First-principles data

Task: estimate the r²SCAN+rVV10 with HSE06 band edges result for substitutional F on the S site in CdAl4Sb4S (R3m).
Answer: ZPL of the conduction-band-to-defect transition (initial charge state 0) 0.92 eV, Franck–Condon relaxation energy on electron trapping by the 0 charge state 0.93 eV, mean phonon energy Eph for capture of an electron by the 0 charge state 9 meV, Huang–Rhys factor S (lower bound, electron capture, q = 0) 99.7 and configuration-coordinate crossing-point barrier for electron capture by the 0 charge state 0.00 eV

Task: estimate the r²SCAN with HSE06 band edges result for Mn on Nb's site in Sr4Nb2O9 (P63/m).
Answer: (2+/+) thermodynamic transition level above the valence band edge 0.21 eV and (2+/+) thermodynamic transition level below the conduction band edge 5.21 eV

In the lab, SnS (Pnma) shows an electron affinity of 3.65 eV (single crystal, 300 K, XPS and IPES).
Task: estimate the r²SCAN+rVV10 result for the (1 5 0) face of stannous sulfide (Cmc2_1) (Sn-terminated, with S and Sn beneath, from the bulk band edges).
Answer: electron affinity χ 3.47 eV

Task: estimate the r²SCAN with HSE06 band edges result for substitutional Ca on the La site in A-type lanthanum sesquioxide (remark: further charges may be stable).
Answer: (+/−) thermodynamic transition level above the valence band edge 1.01 eV and (+/−) thermodynamic transition level below the conduction band edge 4.28 eV

Q: What does r²SCAN give for the (1 0 -1) face of Cu2WO5 (C2/m) (O-terminated, with O beneath, from the bulk band edges)?
A: The electron affinity χ is 5.84 eV.

Task: estimate the r²SCAN with HSE06 band edges result for substitutional Sn on the Bi site in Bi2Al4O9 (Pbam).
Answer: (+/0) thermodynamic transition level above the valence band edge 1.43 eV, (+/0) thermodynamic transition level below the conduction band edge 2.66 eV, (0/−) thermodynamic transition level above the valence band edge 2.16 eV and (0/−) thermodynamic transition level below the conduction band edge 1.94 eV

Task: estimate the r²SCAN+rVV10 result for the (001) surface of NaP15 (P-1) (ending in P over 2 P, 2 P, P and P).
Answer: energy per unit area to cleave the crystal 22.8 meV Å⁻² and mean in-plane tensile surface stress 0.3 N/m

Task: estimate the DD-RSH-CAM result for Cl on Se's site in Ga2SbSe4 (P4/nnc).
Answer: (+/−) thermodynamic transition level above the valence band edge 2.05 eV and (+/−) thermodynamic transition level below the conduction band edge 0.66 eV

Task: estimate the r²SCAN result for a neutral vacant W site in monoclinic wolframite-type cupric tungstate (P2/c) (W-rich).
Answer: formation energy of the unrelaxed defect 17.66 eV and change in net magnetic moment 4 μB

Task: estimate the HSE result for the complex formed by substitutional Al on the Si site and substitutional F on the O site in zirconium(IV) silicate (I4_1/amd) (remark: shallow levels aren't counted).
Answer: maximum stable charge 1 e and lowest stable charge state q_min -1 e

Q: What does r²SCAN give for migration of the Ge interstitial in zinc telluride (F-43m) (zinc-blende, q = 0) (remark: The lowest form's or the saddle's largest moves, in the smaller cell and then in HSE06, add up to over 0.8 Å, so HSE06's value is less sure)?
A: The energy barrier for three-dimensional migration is 0.45 eV.

Task: estimate the r²SCAN result for the (1 0 0) face of ZrTi4N (C2/c) (Ti-terminated, with Ti and N beneath).
Answer: work function φ 3.53 eV

Task: estimate the r²SCAN result for Zr migration by the vacancy mechanism in Ru (P63/mmc) (hcp, on Ru's site, paired with a vacancy of Ru).
Answer: energy barrier for three-dimensional migration 2.58 eV, highest transition state energy for dopant hopping 0.43 eV, diffusion activation energy 4.98 eV, vacancy formation energy (Evf) 2.89 eV and binding energy of the solute-vacancy pair (positive when bound) 0.49 eV

Q: What does r²SCAN with HSE06 band edges give for substitutional C on the As site in AgAl3As2Se2 (P-4m2) (in the growth that favours it most)?
A: The formation energy E_f of the defect with charge 0 for a Fermi level at the top of the valence band is 2.42 eV and the formation energy E_f of the defect with charge -1 for a Fermi level at the top of the valence band is 2.56 eV.

Q: What does HSE give for the complex formed by substitutional Al on the Hf site and substitutional Sc on the Hf site in baddeleyite-type hafnium(IV) oxide?
A: The binding energy ((Al_Hf-Sc_Hf)′′ from Al_Hf′ + Sc_Hf′, positive if bound) is -0.10 eV.

Q: What does r²SCAN+rVV10 give for HgInSBr (P3m1)?
A: The layer thickness between outermost atomic planes is 5.49 Å, the layer strain upon isolation from the bulk is -0.3 %, the interlayer d-spacing of the bulk is 8.53 Å and the min. interlayer contact length is 3.78 Å.

Task: estimate the r²SCAN result for the (1 0 0) face of α-potassium acid fluoride (terminated by half a plane of KH, with F beneath, from the bulk band edges).
Answer: electron affinity χ -0.17 eV

Q: What does r²SCAN give for the (10-10) surface of Mg3Ta6O11 (P-3m1) (ending in half a plane of O over MgO)?
A: The surface energy per unit area is 1.77 J/m².

Task: estimate the HSE result for C on O's site next to Ca on Zr's site in monoclinic ZrO2 (P21/c).
Answer: spin magnetic moment in the +4 charge state 0 μB, spin magnetic moment in the -1 charge state 1 μB, spin magnetic moment in the -2 charge state 0 μB and spin magnetic moment in the -4 charge state 0 μB

Task: estimate the HSE result for the (1 1 0) face of beta-erbium pyrosilicate (terminated by 2 O, with Er beneath, from the bulk band edges) (remark: 4f levels left out).
Answer: E_vac − E_VBM 8.08 eV

Task: estimate the r²SCAN with HSE06 band edges result for substitutional F on the O site in Ba4Hf3O10 (I4/mmm) (site 4e at 0 0 0.21, in the growth that favours it most).
Answer: formation energy E_f of the defect with charge +1 for a Fermi level at the top of the valence band -3.60 eV and formation energy E_f of the defect with charge 0 for a Fermi level at the top of the valence band 1.58 eV

Q: What does r²SCAN give for a random alloy of Lu2Ru1.75Ti0.25O7 (Fd-3m)?
A: The mean absolute spin magnetic moment within Ru atomic spheres is 1.18 μB.

Q: What does r²SCAN give for the (2 1 1) face of Ti4CrSi3 (I4/mcm) (Ti-terminated, with 2 Ti beneath)?
A: The surface energy per unit area is 2.13 J/m².

Task: estimate the r²SCAN result for a dilute In solute in A15 Mo3Ge (Pm-3n) (remark: it replaces Ge).
Answer: enthalpy of solution at saturation 0.69 eV and ΔV 6.0 Å³ per solute atom